{"formula": "ordered ZnS0.8Se0.2", "sg": "No. 160", "case": "under uniaxial strain of -1% in the [0001] direction", "xc": "Stillinger-Weber (force field)", "volume [Å³/atom]": 20.4}
{"formula": "ordered Ga0.2Al0.8Sb", "sg": "No. 44", "case": "-1.5% (010) biaxial strain", "xc": "DFT-PBEsol", "volume [Å³/atom]": 28.6}